BaNbBiO6 (space group P312) by PBEsol+U → harmonic mean of the directional hole effective masses 2.130 m_0
rhombohedral CsAuBr6 (space group R-3, #148) by r²SCAN+D3(BJ)-ATM (remark: doubtful) → harmonic mean of the directional hole effective masses 1.872 m_0